DFT results

NaCu2Ta4O12 (space group Pmmn)
functional: r2SCAN
net moment: 0.05 μB/atom

Cs2NaRhCl4 (space group P4/mmm)
functional: HSEsol
computed least direct gap: 2.27 eV
density: 3.66 g/cm³

K5Na24Cu (space group I-42m)
functional: r2SCAN
net moment: 0.00 μB/atom

Sc2Zr10Ga4C7Br (space group R-3m)
functional: r2SCAN
computed band gap: 0.00 eV

CsSrRu3IrAs4 (space group Pmm2)
functional: r2SCAN
density: 7.56 g/cm³
energy above competing phases: 21 meV/atom
cohesive energy: 4.65 eV/atom
states at Fermi level: 0.39 per eV per atom

Mn8Sb15AsO33 (space group Pm)
functional: r2SCAN+U
largest atomic moment: 4.19 μB
magnetisation: 0.00 T
lead of parallel spins over the best other order: -27 meV per magnetic atom

Mg7Pt23Au4 (space group Cmmm), temperature: 1200
functional: PET-MAD
difference between the largest and the smallest expansion along the cell's axes, from 300 K to 1200 K, in dynamics under a universal potential: 4.3 10⁻⁶/K

RbTaMoO6 (space group Ima2)
functional: r2SCAN
density: 5.33 g/cm³
energy above competing phases: -10 meV/atom
cohesive energy: 6.08 eV/atom